DFT results

Within PBEsol, a substitutional cadmium impurity at the indium site in InOY3 in Pm-3m (sublattice concentration 1/8) is found to have a density of states within about 0.4 eV of the Fermi level of 0.526 states/eV per atom. Within PBEsol, FeRu2Sn3 in Imma is found to have a density of states within about 0.4 eV of the Fermi level of 0.646 states/eV per atom, a spin polarisation near the Fermi level of -32.50 %, a highest zone-centre vibration of the computed cell of 253.9 cm⁻¹, a largest spin moment on one atom of 2.580 μB and an energy of mixing from FeSn and RuSn in the P6/mmm structure of -82.92 meV/atom. Within HSE06, CuMg4Y in Cmmm is found to have a density of states within about 0.4 eV of the Fermi level of 0.451 states/eV per atom. Within BLYP, a neutral zirconium vacancy defect (8-fold site) in Ga3Sb3Zr10 in P-62m (32-atom supercell) is found to have a density of states within about 0.4 eV of the Fermi level of 0.726 states/eV per atom. Within LDA, a neutral nickel-on-gallium antisite defect in Cu2GaNiSc4 in R-3m (32-atom supercell) is found to have a density of states within about 0.4 eV of the Fermi level of 0.755 states/eV per atom. A neutral Al interstitial in MgPtAl in Pnma (24-atom cell) was studied in r2SCAN, where its density of states within about 0.4 eV of the Fermi level equals 0.303 states/eV per atom. Within rev-vdW-DF2, PdPt6Ru in P4/mmm is found to have a density of states within about 0.4 eV of the Fermi level of 1.432 states/eV per atom. CuSc2Y in Cmcm was studied in r2SCAN+SOC, where its density of states within about 0.4 eV of the Fermi level equals 0.993 states/eV per atom. Within BLYP, face-centered cubic Pt is found to have a density of states within about 0.4 eV of the Fermi level of 1.526 states/eV per atom. A substitutional silicon impurity at the aluminum site in Al4Co3Pt in P4/mmm (sublattice concentration 1/16) was studied in r2SCAN+SOC, where its density of states within about 0.4 eV of the Fermi level equals 0.451 states/eV per atom. A neutral phosphorus vacancy defect (site 2 of 2) in PZr in R3m (28-atom supercell) was studied in SG4, where its density of states within about 0.4 eV of the Fermi level equals 0.396 states/eV per atom. Within r2SCAN, a substitutional zinc impurity at the cobalt site (site 1 of 2) in Co2LaY in C2 (sublattice concentration 1/14) is found to have a density of states within about 0.4 eV of the Fermi level of 1.065 states/eV per atom. Within WC, AlCuNiZr in P-6m2 is found to have a density of states within about 0.4 eV of the Fermi level of 0.576 states/eV per atom. A neutral titanium vacancy defect in ordered TiTa0.5Nb0.5C2 in I4/mmm (32-atom supercell) was studied in rev-vdW-DF2, where its density of states within about 0.4 eV of the Fermi level equals 0.291 states/eV per atom. Within HSE06, B2FeNb2 in P4/mbm is found to have a density of states within about 0.4 eV of the Fermi level of 0.240 states/eV per atom, a spin polarisation near the Fermi level of -9.76 % and a largest spin moment on one atom of 2.938 μB. Zr3PtNiAuZn3 in P3 was studied in MS0, where its density of states within about 0.4 eV of the Fermi level equals 0.560 states/eV per atom. Au substituting for Ir (site 2 of 4) in Nb2Ir9Rh in P4/mmm (11.1% Au) was studied in LDA, where its density of states within about 0.4 eV of the Fermi level equals 0.834 states/eV per atom. A substitutional nickel impurity at the platinum site (site 2 of 5) in CrPt12Sn3 in P4/mmm (sublattice concentration 1/24) was studied in r2SCAN, where its density of states within about 0.4 eV of the Fermi level equals 0.661 states/eV per atom, its spin polarisation near the Fermi level equals 31.63 %, its net spin moment of the cell equals 6.647 μB and its largest spin moment on one atom equals 3.314 μB. Within HSEsol, Cu substituting for Pd (site 2 of 3) in Y2Pd4GaSn3 in C222 (1 in 12) is found to have a density of states within about 0.4 eV of the Fermi level of 0.381 states/eV per atom. CoPTa4 in I422 was studied in r2SCAN+SOC, where its density of states within about 0.4 eV of the Fermi level equals 0.561 states/eV per atom. Within HISS, a substitutional rhodium atom in α-Ti in P6_3/mmc (sublattice concentration 1/36) is found to have a density of states within about 0.4 eV of the Fermi level of 0.646 states/eV per atom. Cu4Sn in P4/nbm was studied in rMS-RPBEl, where its density of states within about 0.4 eV of the Fermi level equals 0.303 states/eV per atom. Within HSE06, a neutral native silicon interstitial in CaIrPtSi2 in P4/nmm (30-atom supercell) is found to have a density of states within about 0.4 eV of the Fermi level of 0.233 states/eV per atom. ordered Ba0.5Sr0.5Ga3Al0.5In0.5 in Imm2 was studied in BEEF-vdW (remark: doubtful), where its density of states within about 0.4 eV of the Fermi level equals 0.318 states/eV per atom.